{"compound": "LaYIrO₅", "space_group": "#12", "method": "DFT-r2SCAN", "maximum magnetic moment on an individual atom [μB]": 0.97, "saturation magnetization [T]": 0.00, "ferromagnetic stabilization energy relative to the lowest competing magnetic order [meV per magnetic atom]": -64}